First-principles data

hybrid DFT (HSE06) predicts that NiAg₇ in Fm3̄m, No. 225 (remark: doubtful: a missing or small moment may come from starting with too little spin, or none) has an electronic DOS in a window of about ±0.2 eV centered on the Fermi energy of 0.241 states/eV per atom.

TASK predicts that CrSnO₂ in P6₃/mmc, No. 194 (+1.5% (112̄0) biaxial strain, out-of-plane dimension fixed) has an electronic DOS in a window of about ±0.2 eV centered on the Fermi energy of 0.097 states/eV per atom, a spin polarisation in the vicinity of the Fermi level of 7.27 % and a maximum spin magnetic moment on a single atom of 3.164 μB.

WC gives RuPtCoNi₅ in P4/mmm, No. 123 an electronic DOS in a window of about ±0.2 eV centered on the Fermi energy of 1.573 states/eV per atom, a spin polarisation in the vicinity of the Fermi level of -13.98 % and a maximum spin magnetic moment on a single atom of 1.792 μB.

mBEEF predicts that TiMo₂Al₂ in P4/mbm, No. 127 has an electronic DOS in a window of about ±0.2 eV centered on the Fermi energy of 0.315 states/eV per atom.

HISS gives hcp nickel in P6₃/mmc, No. 194 an electronic DOS in a window of about ±0.2 eV centered on the Fermi energy of 0.270 states/eV per atom, a spin polarisation in the vicinity of the Fermi level of -12.42 % and a maximum spin magnetic moment on a single atom of 0.984 μB. Measurements on Ni (fcc, Fm-3m) find an ordered moment of 0.6 μB (for Ni, 0 K, neutron diffraction).

MS2 predicts that MgPd₅ in Cmmm, No. 65 (at a pressure of 1.5 GPa) has an electronic DOS in a window of about ±0.2 eV centered on the Fermi energy of 0.954 states/eV per atom.

DFT-PBEsol predicts that HfV₃P₂ in I4mm, No. 107 has an electronic DOS in a window of about ±0.2 eV centered on the Fermi energy of 0.799 states/eV per atom.

r²SCAN+SOC gives CdCo₂P₂ in I4/mmm, No. 139 an electronic DOS in a window of about ±0.2 eV centered on the Fermi energy of 0.603 states/eV per atom.

DFT-PBEsol gives Li₂ZnAsS₄ in I4̄2m, No. 121 (remark: doubtful: the average over energy may be far from the value at the Fermi level itself, and can even change the other way) an electronic DOS in a window of about ±0.2 eV centered on the Fermi energy of 0.375 states/eV per atom.

rVV10 gives SnWS2Se2 in Cm an electronic DOS in a window of about ±0.2 eV centered on the Fermi energy of 0.406 states/eV per atom.

HSEsol gives Zr₄CN in Cmmm, No. 65 (ε_biax = -2% in the (010) plane) an electronic DOS in a window of about ±0.2 eV centered on the Fermi energy of 0.443 states/eV per atom, an energy relative to the unstrained structure of 17.99 meV atom⁻¹ and a ⟨σ∥⟩ (tension positive) of -9.243 GPa.

LDA (VWN) predicts that Ge2Si3C3 in Pm has an electronic DOS in a window of about ±0.2 eV centered on the Fermi energy of 0.169 states/eV per atom.

r²SCAN+SOC predicts that Al3W2V in P4/mmm (on the lattice of Ta3W2V) has an electronic DOS in a window of about ±0.2 eV centered on the Fermi energy of 0.736 states/eV per atom, a maximum spin magnetic moment on a single atom of 2.648 μB and a magnitude of the largest atomic orbital magnetic moment of 0.028 μB.

r²SCAN+rVV10 predicts that hcp elemental iron (+1.5% (112̄0) biaxial strain, out-of-plane dimension fixed) has an electronic DOS in a window of about ±0.2 eV centered on the Fermi energy of 1.220 states/eV per atom, an average Fermi velocity of 3.684 10⁵ m/s, an energy relative to the unstrained structure of 10.64 meV atom⁻¹ and a ⟨σ∥⟩ (tension positive) of 11.06 GPa.

DFT-PBEsol gives Mo₂Si₃C₅ in R3m, No. 160 (ε_biax = -1% in the (0001) plane) an electronic DOS in a window of about ±0.2 eV centered on the Fermi energy of 0.367 states/eV per atom, an energy relative to the unstrained structure of 3.158 meV atom⁻¹ and a ⟨σ∥⟩ (tension positive) of -4.779 GPa.

DFT (r2SCAN) predicts that MoP₂ (molybdenum diphosphide) in C2/m, No. 12 (ε_biax = +1.5% in the (001) plane) has an electronic DOS in a window of about ±0.2 eV centered on the Fermi energy of 0.263 states/eV per atom, an energy relative to the unstrained structure of 7.017 meV atom⁻¹ and a ⟨σ∥⟩ (tension positive) of 4.863 GPa.

DFT (r2SCAN) predicts that HgCd₂SSe₂ in P3m1, No. 156 has an electronic DOS in a window of about ±0.2 eV centered on the Fermi energy of 0.333 states/eV per atom.

r²SCAN+rVV10 gives V₃Te₂ in I4/mmm, No. 139 an electronic DOS in a window of about ±0.2 eV centered on the Fermi energy of 0.739 states/eV per atom.

DFT (r2SCAN) predicts that In₄NPAs₂ in R3m, No. 160 (under uniaxial strain of +2% in the [11̄00] direction) has an electronic DOS in a window of about ±0.2 eV centered on the Fermi energy of 0.074 states/eV per atom, an energy relative to the unstrained structure of 1.951 meV atom⁻¹ and a uniaxial stress σ (positive in tension) of 1.310 GPa.

BLYP predicts that BaN₂ (barium diazenide) in C2/c, No. 15 has an electronic DOS in a window of about ±0.2 eV centered on the Fermi energy of 0.546 states/eV per atom.

revTPSS gives Cd4SnS4Te in R3m an electronic DOS in a window of about ±0.2 eV centered on the Fermi energy of 0.118 states/eV per atom.

DFT-PBEsol gives YTiC in P4/nmm an electronic DOS in a window of about ±0.2 eV centered on the Fermi energy of 0.875 states/eV per atom, a G_VRH of 67.75 GPa, a Hill Young's modulus EH of 169.2 GPa, a single-crystal elastic constant C11 of 199.6 GPa, a single-crystal elastic constant C12 of 69.87 GPa and a single-crystal elastic constant C13 of 73.20 GPa.

r²SCAN+SOC gives Ru₅Rh in P6̄2m, No. 189 an electronic DOS in a window of about ±0.2 eV centered on the Fermi energy of 0.800 states/eV per atom.

DFT (r2SCAN) gives La₂GaTe in Cmcm, No. 63 an electronic DOS in a window of about ±0.2 eV centered on the Fermi energy of 0.670 states/eV per atom.

DFT-PBEsol gives Ca₃PdAs₄ in Immm, No. 71 (remark: doubtful) an electronic DOS in a window of about ±0.2 eV centered on the Fermi energy of 0.273 states/eV per atom.

hybrid DFT (HSE06) predicts that CaMgIn in P4/nmm has an electronic DOS in a window of about ±0.2 eV centered on the Fermi energy of 0.436 states/eV per atom.

DFT (r2SCAN) predicts that Sc₄Zn₃Si in R3̄m, No. 166 has an electronic DOS in a window of about ±0.2 eV centered on the Fermi energy of 0.625 states/eV per atom.

BEEF-vdW predicts that Sc2PdAg in P4/mmm has an electronic DOS in a window of about ±0.2 eV centered on the Fermi energy of 0.920 states/eV per atom and an average Fermi velocity of 4.185 10⁵ m/s.

hybrid DFT (HSE06) predicts that PtAu₂ in C2/m, No. 12 (under uniaxial strain of +1.2% in the [100] direction) has an electronic DOS in a window of about ±0.2 eV centered on the Fermi energy of 0.340 states/eV per atom, an energy relative to the unstrained structure of 0.375 meV atom⁻¹ and a uniaxial stress σ (positive in tension) of 0.687 GPa.

AM05 gives AgAl₄Si in P4/mmm, No. 123 (remark: doubtful) an electronic DOS in a window of about ±0.2 eV centered on the Fermi energy of 0.360 states/eV per atom.

DFT (r2SCAN) gives Au₂Cu₂SnIn in I4mm, No. 107 an electronic DOS in a window of about ±0.2 eV centered on the Fermi energy of 0.278 states/eV per atom.

hybrid DFT (HSE06) gives Nb₃Ru₄Cu in I4/mmm, No. 139 (-3.6% (001) biaxial strain, out-of-plane dimension fixed) an electronic DOS in a window of about ±0.2 eV centered on the Fermi energy of 0.208 states/eV per atom.